Computed values

amorphous SiO2 with 4.1 OH per nm², reaction O-[C4H12NSi]* + MoO2Br2 → O-MoOBr2(O[C4H12NSi])* at a full inhibitor layer of bis(dimethylamino)dimethylsilane (bound by SiMe2(NMe2)2 + H* → SiC4H12N* + C2H7N; 2.1 per nm²), 1.45 nm² cell, gas at 10 Pa by transition-state theory on optB88-vdW//r²SCAN+rVV10 (remark: not checked against measurements; one patch of a glass that a learned potential made; the product can fall back, so it assumes a further step that takes 1 s; the slab has a lower form; with estimated vibrations) -> log10 of the site-normalised net rate (s⁻¹) at 250 °C, parallel reactions not considered -11.3, log10 of the site-normalised net rate (s⁻¹) at 400 °C, parallel reactions not considered -12.0, log10 of the site-normalised net rate (s⁻¹) at 550 °C, parallel reactions not considered -12.4